Compound & Symmetry & Method & Mixing energy relative to Sr$_{2}$RuO$_{4}$ and Sr$_{2}$MoO$_{4}$ in the I4/mmm structure [meV atom⁻¹] \\
\hline
strontium molybdenum ruthenium oxide (Sr₄MoRuO₈) & Cmmm & DFT-PBE & -68.66 \\